the reaction CH3NC(CH3)(O)NCH3* → Me-amd* + O* on Ni(111) (Me-amd: N,N'-dimethylacetamidinate) was studied in RPBE//rev-vdW-DF2, where its transition-state energy relative to the adsorbed reactant equals 0.46 eV.